| crystal | space group | system | method | remark | result |
|---|---|---|---|---|---|
| 4H-SiC(0001):H (1 ML H on the top Si layer) after substitution of 3.1 H nm⁻² by Cl | - | in-plane supercell area: 0.98 nm2 | r²SCAN+rVV10 | on the hexagonally stacked one of this polytype's two terraces | mean net atomic charge (Bader) before modification, surface Si that gains 1 added Cl neighbours 2.87 e; Q_Bader (mean, after modification) of surface Si bonded to 1 added Cl 2.93 e; average initial length of the Si–C back bonds left unbroken by the modification, for surface Si atoms that bond to 1 added Cl 1.879 Å; average backbond length to C after the modification for surface Si bound to 1 of the added Cl (intact backbonds only) 1.869 Å |
| cleavage of the In–O bond by H2O2 (O–O bond retained) in water for the In(OH)F(H2O)-OIn(OH)2(H2O) cluster model of In2O3 | - | extra explicit waters: 3, etchant: 1 M, path: new group binds to the metal first | LC-ωPBE-D3(BJ)/SMD//B3LYP-D4 | this method missed its lab check; includes the metal's uptake of water; the metal may hold too few waters; forms with a further bridge, which can be much lower, were left out | free energy of the pre-reaction complex with respect to the isolated reactants at 25 °C -54.6 kJ mol⁻¹; free energy of the In–O bond-forming transition state TS1 relative to the isolated reactants at 25 °C -32.4 kJ mol⁻¹; relative Gibbs energy ΔG of the intermediate (bond uncleaved, incoming non-water group bound to the metal, 25 °C, separated reactants as zero) -53.6 kJ mol⁻¹; free energy of the second transition state (In–O bond breaking) relative to the isolated reactants at 25 °C -12.7 kJ mol⁻¹; ΔG(separated reactants → product complex) at 25 °C -26.8 kJ mol⁻¹ |
| baddeleyite-type hafnium oxide | - | Lu–Sn complex (LuHf–SnHf), charge 0, spin 1/2, about C1 symmetry, nucleus: Lu with 7 O at 2.13 to 2.39 Å, part of the defect, 4.5 Å from the atom with the most spin | DD-PBE0 on HSE06 geometries | the isotropic part lacks core polarization | ¹⁷⁵Lu isotropic hyperfine coupling constant A_iso 47.6 MHz; anisotropic ¹⁷⁵Lu hyperfine constant b (A∥ = a + 2b) 14.1 MHz |
| Ge(100)-(2×1) with one OH and one H on each dimer (OH all on the same side of the row) and adsorbed Cl2 | - | coverage 0.78 per nm², reacted: split into Cl (on Ge) and Cl (unbound), 1 Cl-Cl bond opened | rev-vdW-DF2//r²SCAN+rVV10 | not checked against measurements; other products may be lower | energy of reactive adsorption from the gas phase, negative for exothermic adsorption -3.12 eV |
| arsenic triselenide | C2/m, monoclinic | I-on-Se substitution (ISe), 4i Wyckoff site, 3 As neighbours, mean distance 2.58 Å | HSE06 | this method missed its lab check | (+/−) transition level above the valence band 0.78 eV; (+/−) transition level below the conduction band 0.25 eV |
| amorphous In-Ga-Zn oxide (In:Ga:Zn = 2:3:1) | - | Ga atom (bonded to 4 O at 1.83 to 1.90 Å), defect-free, quenched sample 5 | HSE06 on r²SCAN geometries | such values missed their lab check; a learned potential made the glass | C_Q (e²qQ/h) of ⁷¹Ga 11.7 MHz |
| post-reaction adduct of the gas-phase exchange reaction InCl3 + Al(N(CH3)2)3 → In(N(CH3)2)Cl2 + Al(N(CH3)2)2Cl | - | spin-zero state | ωB97X-D3(BJ) | - | r_Al–Cl (bond formed during the reaction) 2.13 Å; MBO of the Al–Cl bond that forms in the reaction 1.16 |
| the gas-phase dissociative ionization e⁻ + VHEt3 → VEt3⁺ (rearranged) + H + 2 e⁻ | - | - | PBE0-D3(BJ)//ωB97X-D3(BJ) | not checked against measurements | thermochemical threshold at 0 K 8.28 eV |